Calculations on a C atom (in CH3Cl2HfO; bonded to 3 H and O) of the adsorbed product of the step O-HfCl3* + MeOH → O-HfCl2(OMe)* + HCl (earlier: HfCl4 binds at O-H and loses Cl as HCl) on α-cristobalite SiO2(101) surface with 4.9 single silanol groups per nm² (coverage 0.61 × 10¹⁴ cm⁻²) with r2SCAN+rVV10 (remark: the product may have lower forms) yield a d(C–H) of 1.09 Å, a d(C–O) of 1.42 Å and a Δz above the uppermost heavy atom of the adsorbate-free surface of 1.3 Å.